Computed values

transition-state theory on r2SCAN+rVV10 predicts that one HF molecule in C96H54 model of a-C:H at 36 at% H (site: one cell's bottleneck, ring: 27 C, center to nearest atom of undisturbed glass: 1.53 Å, shortest contact: H–H 1.69 Å) (remark: not checked against measurements; the glass is a bond-switching model; uncertain by an order of magnitude or more; a real film may be far more permeable) has a log10 P at 200 °C for that cell (dilute-gas permeability P in mol/(m·s·Pa)) of -22.0 and a log10 P at 400 °C for that cell (dilute-gas permeability P in mol/(m·s·Pa)) of -19.8.

ωB97X-D3(BJ) predicts that the product complex for the gas-phase silylation reaction HfF4 + SiH4 → Hf(SiH3)F3 + HF (S = 0) has a ΔS(298 K, 1 bar) relative to separated reactants of -109.7 J/(mol K) and a sum of Hirshfeld charges on the atoms of the first reactant of -0.09 e.

DD-PBE0 predicts that (O2)_i in low-density a-InGaZnO4 (ρ = 5.53 g cm⁻³) (cavity-adjacent position occupied in the 0 charge state by spin-triplet O2, both O atoms uncoordinated by metal, εF at the CBM, chemical potential taken from O2 gas) (remark: a learned potential made the glass; not checked against measurements, and a related check on crystals missed; without dispersion; one site in one model) has an energy of formation for charge state 0 of 0.09 eV, an energy of formation for charge state -1 of -0.23 eV and an energy of formation for charge state -2 of -1.07 eV.

r2SCAN+rVV10 gives the reaction O-H* + AlEt3 → O-AlEt2* + C2H6 (AlEt3 = triethylaluminium) at a full inhibitor layer of (dimethylamino)trimethylsilane (bound by SiMe3(NMe2) + H* → SiC3H9* + C2H7N; 0.7 per nm²) on methylated amorphous SiO2 (a model of SiOCH), with 2.8 Si-CH3 and 1.4 OH per nm² (1.45 nm² cell) (remark: not checked against measurements; one patch of a glass that a learned potential made; the slab may have a lower form) an energy of the transition state with respect to the separated reactants of 0.43 eV, a ΔE‡ (from the adsorbed state) of 1.25 eV, a change in transition-state energy due to the inhibitor (inhibited − uninhibited, most favorable site on each) of 1.22 eV, a reaction energy to the adsorbed products, relative to the separated reactants of -1.73 eV and a ΔEr for non-interacting reactants going to non-interacting products of -1.42 eV.

ωB97X-D3(BJ) predicts that the pre-reaction complex of the gas-phase reaction HfI4 + Si(NH2)(OSiH3)3 → Hf(NH2)I3 + SiI(OSiH3)3 (singlet; second reactant: a molecular model of an amino group on oxide; surface modeled: silicon oxynitride) has a d(Hf–I) for the bond broken by the reaction of 2.76 Å, a hafnium-iodine bond order from Mayer analysis for the bond that the reaction breaks of 1.05, a d(Si–N) for the bond broken by the reaction of 1.75 Å, a silicon-nitrogen bond order from Mayer analysis for the bond that the reaction breaks of 1.09, a d(Hf–N) for the bond formed by the reaction of 2.38 Å and a Mayer bond index of the Hf-N bond that the reaction creates of 0.48.

HSE06 on r2SCAN+rVV10 geometries gives Ga-doped wurtzite Al0.75Sc0.25N with Ga on 8.33% of cation sites (film orientation (0001), +1% biaxial strain, single quasi-random Al32Sc12Ga4N48 supercell, lowest unconstrained path located for switching 48 formula units) (remark: not checked against measurements) a ferroelectric switching barrier of 68.5 meV per formula unit.

rev-vdW-DF2 gives the bond scission of adsorbed BHCl that gives BCl* and H* on iridium (111) (remark: the saddle is mainly another motion than the bond's breaking) a B-H bond length in the transition state (breaking bond) of 1.22 Å, an imaginary frequency of the transition state (magnitude, rigid slab) of 311 1/cm, a net adsorbate charge at the transition state from Bader analysis of 0.04 e and a ZPE correction to the forward barrier of -0.03 eV.

r2SCAN predicts that an O atom (bonded to 2 In and 1 Ga; 3.77 Å from the defect) at an O vacancy (charge +2; the missing O was bonded to 2 In, 1 Ga and 1 Zn; nearest metals Ga at 1.7 Å, Zn at 2.1 Å, In at 2.4 Å, In at 2.5 Å and In at 3.5 Å) in amorphous indium gallium zinc oxide with an atomic ratio of In:Ga:Zn = 2:3:1 (remark: such values missed their lab check; a learned potential made the glass; includes a lasting rearrangement of the glass) has a ¹⁷O C_Q of 5.19 MHz and an EFG tensor asymmetry of 0.23.

r2SCAN+rVV10//rev-vdW-DF2 gives the reaction Ru(chd)(CO)3* → Ru(chd)(CO)2* + CO* on Ru(0001) precovered with 5.0 O per nm² (1.59 nm² cell, chd: 1,3-cyclohexadiene) (remark: the same calculation in rev-vdW-DF2 missed its lab check on clean surfaces' barriers) an activation energy (Ea) relative to the adsorbed reactant state of 0.30 eV, an apparent activation energy relative to the gas-phase reactant of -3.33 eV and a TS energy shift, covered minus clean surface, gas-referenced of 0.84 eV.

r2SCAN predicts that the coherent twin boundary with (111) as the twin plane in cubic indium(III) arsenide (InAs) (F-43m) (rotation twin, stretched equally by 2% along both in-plane directions) (remark: not checked against measurements) has a planar fault energy of 18.3 mJ/m².

r2SCAN+rVV10 predicts that HfO2 in the monoclinic P21/c phase with cation-site fractions of 6.25% Gd and 6.25% Sc and a compensating O-site vacancy fraction of 3.12% (0 GPa, Hf28Gd2Sc2O62 quasirandom supercell, single configuration) (remark: not checked against measurements) has a polycrystalline bulk modulus in the Hill approximation of 194 GPa and a Hill shear modulus, GH of 93 GPa.

PBE0-D3(BJ)//ωB97X-D3(BJ) gives gaseous In(OMe)3 (name: trimethoxoindium) (remark: not checked against measurements) an ionization energy without geometry relaxation of 9.41 eV, an IE_ad of 8.77 eV, an E(neutral) − E(anion) with both at the neutral equilibrium geometry of 0.38 eV, an adiabatic electron affinity (EA_a) of 1.55 eV and an anion vertical detachment energy of 2.60 eV.

harmonic transition-state theory on rev-vdW-DF2 gives the bond scission of adsorbed NC(O)O that gives NCO* and O* on copper (111) (remark: this method missed its lab check on barriers) a log₁₀ of the forward rate constant kf (s⁻¹) at 200 °C of 10.4, a log₁₀ of the forward rate constant kf (s⁻¹) at 300 °C of 10.9, a log₁₀ of the forward rate constant kf (s⁻¹) at 400 °C of 11.2 and a common logarithm of the rate constant of the back reaction in s⁻¹ per site, at 300 °C and unit coverages of 2.9.

PBEsol on HSE06 geometries gives Tl_Si in silicon (Si) (charge 0, spin 1/2, about C3v symmetry, nucleus: Si with 4 Si at 2.35 to 2.36 Å, 3.71 Å from the atom with the most spin, mean of 3 alike) (remark: probably depends on the cell's size) a Voronoi spin population of the atom of 0.023 electrons.

HSE06 predicts that the Ge_Ga–V_Ga pair in gallium(III) nitride (GaN) (charge -1, spin 1/2, about Cs symmetry, nucleus: N with 4 Ga at 1.94 to 1.97 Å, 2.97 Å from the atom with the most spin) has a smallest-magnitude principal value of the ¹⁴N hyperfine tensor of 2.68 MHz, a ¹⁴N HFC principal value Aii (second largest in magnitude) of 2.72 MHz, an A(¹⁴N) principal value (largest in magnitude) of 9.19 MHz and a core polarisation term of the ¹⁴N isotropic HFCC of -2.03 MHz.

HSE06 + transition-state theory with a kT/h prefactor gives the •Si≡N3 defect near the interface of Si3N4 on polar-face Al0.25Ga0.75N (1.0 Å into the amorphous Si3N4 from interface 2, the N face, (000-1), of Al0.25Ga0.75N against Si3N4, total charge 0, reaction: among the atoms of Si• + HCl, a step that breaks N-Si and Si-H and forms N-H and Si-Cl) (remark: one path at one site in one model; a more direct path may be much lower; the dangling bond's spin starts on another atom; not checked against measurements) a log10 kf (kf in s⁻¹, ZPE-corrected) at 125 °C of -0.2 and a log10 kf (kf in s⁻¹, ZPE-corrected) at 400 °C of 5.4.

rev-vdW-DF2 gives orthorhombic titanium diphosphide (TiP2) (Pnma) a nearest-neighbour P-P distance of 2.348 Å, a minimum P-Ti distance of 2.520 Å and a nearest-neighbour Ti-Ti distance of 3.351 Å.

LC-ωPBE-D3(BJ)/SMD//B3LYP-D4 predicts that the aqueous cleavage of the Si-O bond of Si(OH)2F-OSi(OH)3 (a cluster model of SiO2) by water (helped by acetic acid) (3 further explicit waters, etchant at 1 mol/L, associative path) (remark: this method missed its lab check; the change with temperature is unreliable) has a lg(k/s⁻¹) per bond from Eyring theory at 80 °C and c(etchant) = 1 mol/L of 3.4.

r2SCAN+rVV10 predicts that h-BN-like GaN with 8.33% La substitution on the cation sublattice, layers constrained to be planar (Ga44La4N48 SQS supercell, one configuration, coherent with wurtzite (0001) at -1% biaxial strain) (remark: not checked against measurements) has a total energy relative to the wurtzite-structure film of 535.9 meV per formula unit.

LDA predicts that rs-MgO (16-f.u. supercell, 2 Mg replaced with Be) (one quasi-random cell, (111) film at +1% biaxial strain, space group P1, pseudocubic axes a ≤ b ≤ c, single domain at 0 K and fixed strain) (remark: the same calculation in r2SCAN+rVV10 missed its lab check; r2SCAN+rVV10 misses the rise in permittivity seen in real (Be,Mg)O films) has an average static dielectric constant of 10.0, a static dielectric constant perpendicular to the film of 9.80, a static k-value in the a direction of 9.75, an εb(0) of 9.79 and a c-axis static dielectric constant of 10.6.

r2SCAN with HSE06 band edges predicts that Ge_Y in β-yttrium trifluoride (under the most favourable growth conditions for the dopant, Δμ_Ge = 0 eV and Δμ_Y = -7.87 eV relative to the elemental phases) (remark: not checked against measurements) has a charge-state +1 formation energy (EF at the VB maximum) of -2.09 eV, a charge-state 0 formation energy (EF at the VB maximum) of 2.74 eV, a charge-state -1 formation energy (EF at the VB maximum) of 6.63 eV, a charge-state -2 formation energy (EF at the VB maximum) of 15.26 eV and a ΔHf (EF = E_VBM + Eg/2) of 1.51 eV.

HSE06 on r2SCAN geometries gives an In atom (bonded to 6 O; to 5 O without the defect; 2.66 Å from the defect) at interstitial H (charge +1; as a hydroxyl; nearest metals In at 2.5 Å, In at 2.7 Å, In at 2.7 Å, In at 2.9 Å and In at 3.2 Å) in amorphous In-Ga oxide (In:Ga = 3:1) (remark: such values missed their lab check, which had only other elements; a learned potential made the glass) a quadrupole coupling constant C_Q of ¹¹⁵In of 195 MHz.

HSE06 predicts that W_Y in rhombohedral yttrium oxyfluoride has a dNN(W–O) at q = -1 of 1.93 Å, a distance of the W atom from the lattice site, charge -1 of 0.98 Å, a dNN(W–O) at q = -2 of 2.04 Å and a distance of the W atom from the lattice site, charge -2 of 1.02 Å.

harmonic transition-state theory on r2SCAN+rVV10//rev-vdW-DF2 predicts that the reaction Mo(C6H6)* + O* → Mo* + cyclo[CH(O)CHCHCHCHCH]* on Mo(110) (remark: the same calculation in rev-vdW-DF2 missed its lab check on barriers; only an estimate, as no saddle converged) has a log10 of the forward reaction rate per site in s⁻¹ at unit coverages and 200 °C of -9.1, a log10 of the forward reaction rate per site in s⁻¹ at unit coverages and 300 °C of -5.3, a log10 of the forward reaction rate per site in s⁻¹ at unit coverages and 400 °C of -2.6 and a common logarithm of the rate constant of the back reaction in s⁻¹ per site, at 300 °C and unit coverages of 12.6.